DFT results

cubic MgRuCoGe(110) slab (F-43m), film thickness 14.6 Å by DFT-PBEsol -> density of states N(E) averaged over approximately E<sub>F</sub> ± 0.2 eV 0.933 states/eV per atom
tetragonal Mg<sub>4</sub>SnSb (P4/mmm) by DFT-r2SCAN -> formation energy per atom -0.25 eV/atom